{"compound": "A-lanthanum sesquioxide", "system": "O monovacancy neighboring Ge replacing La (V_O–Ge_La), charge 0, spin 1/2, on the O site with 4 La at a mean 2.39 Å, about Cs symmetry, nucleus: O with 5 La at 2.40 to 2.85 Å, 3.19 Å from the atom with the most spin", "method": "DD-PBE0 on HSE06 geometries", "remark": "this charge is never the stable one", "isotropic ¹⁷O hyperfine coupling a [MHz]": -14.3, "axial ¹⁷O hyperfine coupling b (A∥ = a + 2b) [MHz]": -3.28, "quadrupole coupling eQVzz/h of ¹⁷O [MHz]": 1.35, "net spin on the atom (in its Voronoi cell) [electrons]": 0.034}
{"compound": "interstitial H near the nitrided SiO2/4H-SiC(11-20) interface", "system": "site in a-SiO2 at 2.1 Å from interface no. 1, bound to 1 N in the +1 state and to 1 Si in the -1 state", "method": "DFT (r2SCAN)", "remark": "one site in one model; its rebonding leaves an atom further out short of a bond; its depth differs with its charge; the same calculation in HSE06 missed its lab check", "effective correlation energy U (charge 0) [eV]": -1.67}
{"compound": "P21/c ZrO2 with 6.25% of the cations replaced by Ca and 12.5% by Nb", "system": "relaxed lattice parameters and positions (zero stress), one Zr26Nb4Ca2O64 SQS, no configurational averaging", "method": "DFT-PBEsol", "remark": "not checked against measurements", "shortest edge of the pseudocubic cell [Å]": 5.124, "middle edge of the pseudocubic cell [Å]": 5.208, "longest edge of the pseudocubic cell [Å]": 5.282}
{"compound": "wurtzite AlN", "space_group": "P63mc", "system": "Ca on Al's site next to interstitial H, net spin 0 μB at charge 0 and 1 μB at charge -1, in a metastable form at charge -1", "method": "hybrid DFT (HSE06)", "remark": "one charge is never the lowest (negative U)", "mass-weighted displacement ΔQ between the charge states (0/-1) [amu^½ Å]": 1.63, "largest displacement of an atom between the charge states (0/-1) [Å]": 0.61}
{"compound": "β-gallium sesquioxide", "space_group": "No. 12", "system": "C interstitial (C_i)", "method": "hybrid DFT (HSE06)", "remark": "a lower state may be missing; this method missed its lab check", "lowest stable charge [e]": -2}
{"compound": "P-substituted γ-InSe (R3m, 6.25% P on the Se site, 1.1×10²¹ cm⁻³)", "system": "3D bulk layered phase, charge-neutral ordered dopants, site bonded to 3 In, lower half of its layer along z, undoped r2SCAN+rVV10 cell, 3m dopant site, no spin-orbit", "method": "r2SCAN on r2SCAN+rVV10 geometries", "remark": "not checked against measurements; another form is close in energy, and other methods may prefer it", "Fermi level below the valence band edge [eV]": 0.340, "Fermi level below the conduction band edge [eV]": 1.032}
{"compound": "α-quartz SiO2(0001) with 9.7 geminal silanols per nm², after adding 2.8 HF per nm²", "system": "one impact of a neutral 50 eV Ar atom, incident along the normal, on a line that passes 1.49 Å from H 2.4 Å above the top and 1.65 Å from O 1.6 Å above the top, slab at 0 K, at the moment of the greatest force on the projectile", "method": "PBEsol on r2SCAN geometries", "remark": "not checked against measurements; one trajectory, not a mean", "potential energy (relative to the slab at rest and the projectile far away) [eV]": 16.99}
{"compound": "aluminium antimonide", "space_group": "No. 216", "system": "interstitial copper at an intrinsic stacking fault on the (111) plane, q = +1, with respect to the lowest-energy bulk site on the polar fault's low-energy side", "method": "r2SCAN (VASP)", "remark": "not checked against measurements; uncertain by about 0.005 eV from the potential step across the fault", "site energy (0.0 Å from the fault's middle, beside 3 Al and 3 Sb) [eV]": -0.074, "site energy (1.8 Å from the fault's middle towards the anion face, beside 3 Al and 3 Sb) [eV]": -0.056, "site energy (1.8 Å from the fault's middle towards the cation face, beside 3 Al and 3 Sb) [eV]": -0.061, "site energy (3.6 Å from the fault's middle towards the cation face, beside 3 Sb and 3 Al) [eV]": -0.042, "site energy (3.6 Å from the fault's middle towards the anion face, beside 3 Al and 3 Sb) [eV]": -0.014, "site energy (5.4 Å from the fault's middle towards the cation face, beside 3 Al and 3 Sb) [eV]": -0.015}
{"compound": "perovskite BaZrO3 with 1 Cd for Ba in 8 formula units", "system": "stress-free, space group Pm, pseudocubic axes a ≤ b ≤ c, single domain at 0 K and fixed strain", "method": "DFT-PBEsol", "remark": "the same calculation in r2SCAN+rVV10 missed its lab check; the cell is polar, so this may be a frozen ferroelectric's response", "mean static permittivity": 41.7, "static permittivity along a": 43.9, "static permittivity along b": 39.5, "static permittivity along c": 41.6}
{"compound": "GaAlAs2 (P-4m2) with Se on 1.56% of the As sites (3.4×10²⁰ cm⁻³)", "system": "ordered alloy, periodic array of neutral dopants, at the undoped r2SCAN lattice, no spin-orbit coupling", "method": "DFT (r2SCAN)", "remark": "not checked against measurements", "shift of the valence band edge on doping (aligned at the host's cores) [eV]": -0.031, "spectral weight kept by the valence band edge [%]": 98, "share of the valence band edge on Se [%]": 0.5, "shift of the conduction band edge on doping (aligned at the host's cores) [eV]": -0.044, "spectral weight kept by the conduction band edge [%]": 97, "share of the conduction band edge on Se [%]": 1.6}
{"compound": "amorphous indium gallium oxide with an atomic In:Ga ratio of 1:5", "system": "Ga atom (neighbours O at 1.90, 1.90, 1.91, 1.99 and 2.09 Å; nearest metal Ga at 2.92 Å; 4.23 Å from the defect) at an O vacancy holding one H (charge 0; as H on metal; the missing O was bonded to 4 Ga; nearest metals Ga at 1.9 Å, Ga at 2.1 Å, Ga at 2.5 Å, Ga at 2.5 Å and Ga at 2.6 Å)", "method": "DFT (r2SCAN)", "remark": "a learned potential made the glass; it may ionize in a larger cell; this form is never the stable one in HSE06", "net s spin on the atom (in its PAW sphere) [electrons]": 0.011, "net p spin on the atom (in its PAW sphere) [electrons]": 0.006, "net d spin on the atom (in its PAW sphere) [electrons]": 0.001}
{"compound": "(10-10) surface of ruthenium carrying 1.1 Cl per nm² on the terrace", "system": "etch step *RuO + *Cl → RuOCl(g) (the Ru is an adatom, and takes Cl from the terrace), 0.92 nm² supercell", "method": "r2SCAN+rVV10", "remark": "r2SCAN+rVV10's magnetism here may be an artefact; the saddle may be that of another motion", "Ru-Cl distance at the transition state (a bond that the reaction forms) [Å]": 3.33, "Ru-Cl distance at the transition state (a bond that the reaction breaks, shorter of two) [Å]": 2.30, "Ru-Cl distance at the transition state (a bond that the reaction breaks, longer of two) [Å]": 3.31, "lower bound on the transition state's imaginary frequency [cm-1]": 91}